Simulation summary

CdHg2Te3 [Pm], Ga substituting for Hg (site 3 of 4), 1 in 8 | DFT (PBEsol) | substitution energy E_sub: 0.18 eV
RhPtPdSn [Pmmm], neutral Sn-on-Rh antisite, 32-atom cell | N12 | mean density of states in a window of roughly ±0.4 eV centred on E_F: 0.614 states/eV per atom
orthorhombic Sn2Rh6Ti3Ge [No. 71] | DFT (PBEsol) | mean atomic volume: 14.8 A^3/atom
orthorhombic RhCa3 [No. 62], (010) slab, 9.3 Å film | SevenNet-l3i5 (machine-learned potential) | surface energy: 0.23 J/m²
FePt2Au [R-3m], (11-20) surface, 4.1 Å film | hybrid DFT (HSE06) | magnetization M: 1.16 Bohr magnetons per atom
layered perovskite Sr2RuO4 [I4/mmm], P substituting for O (next to 1 Ru), 1 in 20 | DFT (r2SCAN) | mean density of states in a window of roughly ±0.4 eV centred on E_F: 0.577 states/eV per atom
orthorhombic Si4C [No. 44], neutral Si monovacancy (site 5 of 5), 30-atom cell | DFT (LDA) | mean density of states in a window of roughly ±0.4 eV centred on E_F: 0.171 states/eV per atom
Ag4Cu2AsPSe8 [C2] | DFT (LDA) (remark: doubtful: it includes the strain energy of another functional's geometry) | mixing enthalpy with respect to I-4 Ag2CuPSe4 and I-4 Ag2CuAsSe4: 2.139 meV atom⁻¹
Ru3CoNiAl5 [P4mm], (110) surface, 6.3 Å film | hybrid DFT (HSE06) | mean density of states in a window of roughly ±0.2 eV centred on E_F: 0.304 states/eV per atom
tetragonal CoCu2Sr2O2Se2 [No. 139] | DFT (r2SCAN) | mean density of states in a window of roughly ±0.4 eV centred on E_F: 0.128 states/eV per atom | spin polarization ratio near the Fermi energy: -76.80 % | maximum local spin moment: 2.506 μB
monoclinic ordered Sr2PCl0.5Br0.5 [No. 10] | DFT (r2SCAN) | mean atomic volume: 31.1 A^3/atom
cubic Ni4MnY [No. 216], Ca substitutional on Y, 1 in 4 | DFT (r2SCAN) | a-axis length: 6.887 Å | mean dopant-site bond length (CN = 16): 2.890 Å | ΔV_atom/V_atom: -0.038 %
PuTe2 [P4/nmm], (100) surface, 10.9 Å film | hybrid DFT (HSE06) | electron work function: 5.16 eV
monoclinic Pt3TeS5 [No. 8] | r2SCAN+D3(BJ) | mean density of states in a window of roughly ±0.4 eV centred on E_F: 0.150 states/eV per atom
BaNiCu2 [R-3m] | vdW-DF2 | mean density of states in a window of roughly ±0.4 eV centred on E_F: 0.633 states/eV per atom
hexagonal Sn3Hf5 [No. 193] | OFR2 | mean density of states in a window of roughly ±0.4 eV centred on E_F: 0.597 states/eV per atom
Zr2NiCu [P21/m], (001) surface, 11.9 Å film | DFT (PBEsol) | surface energy: 2.15 J/m²
Ba3LaAu4 [P4/mmm], neutral La-on-Ba antisite (8-fold site), 32-atom cell | DFT (r2SCAN) | average displacement of first-nearest-neighbor atoms away from the defect site: -0.212 Å | largest atomic shift in the host crystal: 0.213 Å
eta-Cu3Ti3O, Ag substitutional on Cu (6-fold site), 1 in 12 | mBEEF (remark: doubtful: it includes the strain energy of another functional's geometry) | substitution energy E_sub: 0.58 eV
CdI2-type SiS2 [P-3m1], sheet, 3 layers | rVV10 | electron affinity χ: 5.27 eV
tetragonal BiPd5Mg4 [No. 123], (101) slab, 9.5 Å film | DFT (LDA) | mean density of states in a window of roughly ±0.2 eV centred on E_F: 0.447 states/eV per atom
tetragonal SrHfO3 [I4/mcm], W substituting for Hf, 1 in 6 | v2-sregTM | total spin magnetic moment of the cell: 2.045 μB | maximum local spin moment: 1.341 μB
hexagonal AlCu3Ti2 [No. 194], (10-10) slab, 4.3 Å film | PBEsol+DMFT | largest lasting magnetic moment of any d shell in the paramagnetic regime: 0.820 μB | largest unscreened (instantaneous) d-shell local moment: 1.829 μB | quasiparticle mass enhancement 1/Z: 1.748
rhombohedral Pb3MgS4 [No. 166], neutral Mg on the S site (next to 3 Mg and 3 Pb), 32-atom cell, from the pure elements | hybrid DFT (HSE06) (remark: doubtful: it includes the strain energy of another functional's geometry) | ΔE_f: 3.60 eV